Formula	Case	Theory	Remark	Result
α-cristobalite SiO$_{2}$(101) surface with 4.9 single silanol groups per nm²	band of the symmetric Si-C stretch of CH3 bonded to Si (mixed with the symmetric Si-O stretch of O bonded to two Si; one mode per cell) at the reacting site before the step O-SiMe3* + [AlMe2(OiPr)]2 → O-Al2Me3(OiPr)2* + SiMe4 (earlier: SiMe3(NMe2) binds at O-H and loses NMe2 as HNMe2), 1.6 nm² surface cell	GGA-PBEsol	not checked against measurements; less sure, as it couples to atoms that were held; rough, from few k-points	infrared intensity per cell, sum of the two in-plane polarizations 1.1 km/mol
β-Si$_{3}$N$_{4}$(0001) with NH$_{2}$ and NH coverages of 6.0 and 6.0 nm⁻²	band of the bend of CH bonded to two C and Ru (mixed with the C-C stretch of CH bonded to two C and Ru; the 2nd highest in wavenumber of 4 such; 2 modes per cell) at the reacting site after the step N-H* + RuCp2 → N-Ru(C5H5)* + CpH, 1.5 nm² surface cell	r²SCAN+rVV10	not checked against measurements; the product may have lower forms	infrared intensity I$_{⊥}$ (per cell, field perpendicular to the surface plane) 0.3 km/mol
hydrogen-terminated silicon (100)-(2×1) with one hydrogen atom at each end of every dimer	band of the bend of CH bonded to two C (the 5th highest in wavenumber of 9 such; 2 modes per cell) at the reacting site after the step Si-H* + SiPh(OMe)3 → Si-SiPh(OMe)2* + MeOH, 1.2 nm² surface cell	GGA-PBEsol	not checked against measurements; the product may have lower forms; rough, from few k-points	infrared intensity per cell, sum of the two in-plane polarizations 0.1 km/mol
amorphous InGaZnO$_{4}$ with a surface OH density of 6.9 nm⁻²	band of the bend of OH bonded to In and Zr (the 3rd highest in wavenumber of 3 such; one mode per cell) at the reacting site after the step O-ZrCl3* + H2O → O-ZrCl2(OH)* + HCl (earlier: ZrCl4 binds at O-H and loses Cl as HCl), 1.2 nm² surface cell	r²SCAN+rVV10	not checked against measurements; one small patch, and a learned potential made the glass; other bonds also changed, which the equation doesn't show; the product may have lower forms	infrared intensity I$_{⊥}$ (per cell, field perpendicular to the surface plane) 8.7 km/mol
bare Ru(0001)	band of the antisymmetric Ti-Cl stretch of Cl bonded to Ru and Ti (one mode per cell) at the reacting site after the step TiCl3* → TiCl2* + Cl* (earlier: TiCl4 dissociates at its bond to Cl), 1.0 nm² cell	rev-vdW-DF2	not checked against measurements; the product may have lower forms	infrared intensity I$_{⊥}$ (per cell, field perpendicular to the surface plane) 0.0 km/mol
bare monoclinic HfO2(-111)	band of the C-H stretch of CH3 bonded to Si (one mode per cell) at the reacting site after the step SiMe2(NMe2)2 → SiMe2(NMe2)* + NMe2*, 1.3 nm² cell	rev-vdW-DF2	not checked against measurements; the product may have lower forms	infrared intensity I$_{⊥}$ (per cell, field perpendicular to the surface plane) 0.3 km/mol